First-principles data

We ran DFT (LDA) on rock salt ScAs (0 0 1) (Fm$\bar{3}$m, No. 225) (slab thickness = 10.8 Å) (remark: doubtful: it includes the strain energy of another functional's geometry) and found that its specific surface energy is 0.91 J/m2.

We ran rigid-ion Morse (force field) on the (110) surface of ZrO2 (Pca21) (10.9 Å film) and found that its specific surface energy is 2.51 J/m2. Experiment gives ZrO2 (amorphous) a mean surface energy of 0.7 J/m² (surface enthalpy, derived from experimental data).